Calculated properties

crystal, space group, case, theory, calculated VBM–CBM gap [eV], expt.
ZrSSe, #31, -, TASK, 1.48, "ZrSSe (P-3m1): band gap = 1.46 eV (single crystal, n-type, approximate)"
RaPbTeO6, P312, "(11-20) surface, 8.3 Å film", HSE06, 3.12, -